First-principles data

Crystal; Space group; System; Theory; Remark; γ_surf [J m⁻²]
Cu1 Mn2 O5; C2/c, No. 15; (10-1) face; r2SCAN+U+rVV10; perhaps lowered by a distortion; 1.5
Ca1 Ge1 Na1 Pt2; C2, No. 5; (001) face; r²SCAN; -; 0.9
Al2 La1 Mg4; Cmmm, No. 65; (131) face; r²SCAN; -; 0.9
Cs1 K2 O8 Sc1 V2; P-3m1, No. 164; (0001) face; r²SCAN; may be polar; 0.8
Ba2CuF6; Cmce; (111) surface; r2SCAN+U+rVV10; -; 0.7
Ca1 Mg1 P2 Zn1; P3m1, No. 156; (0001) face; r²SCAN; -; 0.7
In6 O12 Te1; R-3, No. 148; (0001) face; r²SCAN; -; 0.8
C2 Nb4 P1; Cmcm, No. 63; (131) face; r²SCAN; -; 1.9
Ag1 Cs2 Nb1 S4; Fddd, No. 70; (011) face; r²SCAN; -; 0.1
Ge1 S1 Se1; I212121, No. 24; (112) face; r2SCAN+rVV10; -; 0.5
TaNiB2; Pnma; (001) surface, no spin; r2SCAN+rVV10; -; 3.3
Ca1 Ge4 Ni6; P-6m2, No. 187; (20-21) face, NSP calculation; r²SCAN; -; 1.3
Cu2 Se3 Si1; Cc, No. 9; (021) face; r²SCAN; may be polar; 0.4
Nb5 Ta4 Ti2; P-1, No. 2; (02-1) face; r²SCAN; -; 2.4
Co1 Si2 Y1; Cmcm, No. 63; (061) face, NSP calculation; r²SCAN; -; 1.7
AgMg2AlS4; I-42m; (112) surface; r²SCAN; -; 0.8
Ca3 O8 V2; C2/m, No. 12; (201) face; r²SCAN; -; 0.7
Ge1 Zr3; P42/n, No. 86; (210) face; r2SCAN+rVV10; -; 2.1
Hf3 O1 Zr6; Cmc21, No. 36; (331) face; r²SCAN; -; 1.9
Cu1 Rb1 Te3; P21/c, No. 14; (001) face; r2SCAN+rVV10; -; 0.2
Au1 P1 Sr1; P63/mmc, No. 194; (10-11) face; r²SCAN; -; 0.8
Ca2YSbO6; R-3; (01-12) surface; r²SCAN; -; 1.3
Au1 Cu1 Zr1; I4mm, No. 107; (112) face; r²SCAN; -; 1.7
Er3Si5; P-62m; (10-10) surface; r²SCAN; -; 1.0
antiperovskite Ni3CdC; -; (111) face, NSP calculation; r²SCAN; -; 1.8
In1 Ru2 V1; Fm-3m, No. 225; (211) face; r²SCAN; -; 2.3
K3As2Te4; P21/c; (001) surface; r²SCAN; -; 0.2
Ba3 Mg1 O8 Pb2; Pm, No. 6; (012) face; r²SCAN; -; 0.7
RbYS4; P4/nbm; (001) surface; r2SCAN+rVV10; -; 0.5
Ba7Sr8CuO16; C2/m; (10-1) surface; r²SCAN; may be polar; 0.5
F6 Sn1 Zr1; P2/c, No. 13; (011) face; r²SCAN; -; 0.3
TiFeCoAl; F-43m; (100) surface, no spin; r²SCAN; may be polar; 3.4